formula; symmetry; theory; cell volume per atom [Å3/atom]
Sr2Pd2Ag; C2/c, No. 15; r2SCAN; 24